First-principles data

Crystal  System  Method  Remark  Solute trapping energy at the most stable trap site relative to an interstitial site in bulk Cu, negative if trapped [eV]
C at the Σ9 (111)/(-1-15)[1-10] asymmetric tilt grain boundary in fcc Cu  one solute atom per 1.00 nm²  r²SCAN  this method missed its lab check  -0.67